{"formula": "RhAl3S6", "sg": "R-3", "case": "+1.6% [0001] uniaxial strain, lateral dimensions fixed", "xc": "DFT-r2SCAN", "remark": "without LO-TO splitting", "highest-frequency Γ mode without LO–TO splitting [cm^-1]": 391}